DFT results

formula & symmetry & system & theory & distance from Si to its farthest first-shell neighbor [Å] & ΔV/V0 [%] \\
\hline
CuAg3Hg2Si2S8 & P1 & at 0.5 GPa & HSE & 2.148 & -0.811 \\